Computed values

| Crystal | Space group | Theory | Remark | Alloy formation enthalpy from the F-43m parent compounds SiGe and TaGe [meV per atom] |
|---|---|---|---|---|
| TaSi3Ge4 | P-43m | RPA@r²SCAN | - | 161.5 |
| Ta3SiGe4 | P-43m | PET-OMat-S (machine-learned potential) | doubtful: the cell and its end members may not have kept one structure | 85.89 |